Calculations on a cadmium-for-silicon substitution (Cd_Si) in β-Si3N4 (Q = -1, S = 1/2, point group ~Cs) with DD-PBE0 on HSE06 geometries yield a net unpaired spin on all cadmium atoms combined of 0.01 electrons, a net unpaired spin on all nitrogen atoms combined of 0.98 electrons and a net unpaired spin on all silicon atoms combined of 0.01 electrons.